Compound & Space group & System & experimental value & Functional & Result \\
\hline
Ba1 I2 & P-3m1, No. 164 & - & Ba1 I2 (C23, Pnma): density 5.15 g/cm³; Ba1 I2 (Pnma): cohesive energy 236.3 kcal/mol & r²SCAN & ρ$_{calc}$ 3.95 g/cm^3; cohesion energy 3.55 eV per atom \\
CrGe2 & I4/mcm & (110) surface & - & r²SCAN & surface formation energy 1.01 J m-2 \\